DFT results

aminated monoclinic HfO2(001), with 3.8 bridging NH2 and 3.8 bridging OH per nm², F atom (in C5HF6O2; bonded to C; one of 6 alike) of reacted hexafluoroacetylacetone (enol) (split into C5HF6O2 (on Hf) and H (on O)), coverage 0.95 per nm² by r2SCAN ΔSCF on r2SCAN+rVV10 geometries (remark: its lab check passed, but had no case like this; the surface is metastable, as it has a lower form; other products may be lower) → core-level F 1s binding energy (from the vacuum level of the adsorbate-free surface, calibrated to one measured line) 692.72 eV
Si0.5Ge0.5(100)-(2×1), with one Cl on each dimer atom, F atom (bonded to Si of the surface; F-surface Si 1.63 Å) of reacted F2 (split into 2 × F (on Si)), coverage 0.82 per nm² by HSE06 ΔSCF on r2SCAN+rVV10 geometries (remark: one random arrangement of the alloy; other products may be lower) → core-level F 1s binding energy (from the vacuum level of the adsorbate-free surface, calibrated to one measured line) 691.47 eV
bare GaN(10-10), F atom (bonded to Ga of the surface; F-surface Ga 1.78 Å) of reacted NF3 (split into N2 (with N from the slab, on Ga) and 3 × F (on Ga)), coverage 1.01 per nm² by r2SCAN ΔSCF on r2SCAN+rVV10 geometries (remark: its lab check passed, but had no case like this; other products may be lower) → core-level F 1s binding energy (from the vacuum level of the adsorbate-free surface, calibrated to one measured line) 688.23 eV
H-terminated Si(100)-(2×1) (one H per dimer atom), F atom (in C5HCuF6O2; bonded to C; one of 6 alike) of the adsorbed product of the step Si-H* + Cu(hfac)2 → Si-Cu(hfac)* + Hhfac, coverage 0.85 per nm² by HSE06 ΔSCF on r2SCAN+rVV10 geometries (remark: its lab check passed, but had no case like this; the product may have lower forms) → core-level F 1s binding energy (from the vacuum level of the adsorbate-free surface, calibrated to one measured line) 692.73 eV
bare AlN(10-10) surface, F atom (bonded to C, and to Al of the surface) of intact adsorbed octafluorocyclobutane, coverage 1.08 per nm² by HSE06 ΔSCF on r2SCAN+rVV10 geometries (remark: its lab check passed, but had no case like this; less sure, as electrons probably drifted into a level that the hole pulls down) → core-level F 1s binding energy (from the vacuum level of the adsorbate-free surface, calibrated to one measured line) 694.43 eV
clean wurtzite ZnO(10-10), F atom (bonded to 2 Zn of the surface) of the adsorbed product of the step WF5* → WF4* + F* (earlier: WF6 dissociates at its bond to F), coverage 0.75 per nm² by r2SCAN ΔSCF on r2SCAN+rVV10 geometries (remark: its lab check passed, but had no case like this; the product may have lower forms) → core-level F 1s binding energy (from the vacuum level of the adsorbate-free surface, calibrated to one measured line) 688.91 eV